{"formula": "elemental silicon", "sg": "Fd-3m", "case": "ordered substitutional alloy with As occupying 1/16 of the Si sites, charge-neutral Si15As cell with F-43m symmetry, under [111] uniaxial tensile stress, remaining stresses zero", "xc": "HSE06 on r2SCAN geometries", "remark": "on a coarse k-mesh that may miss the band edges", "Eg at the highest stress reached in r2SCAN (highest filled to lowest empty state, 0 if the impurity supplies carriers) [eV]": 0.00}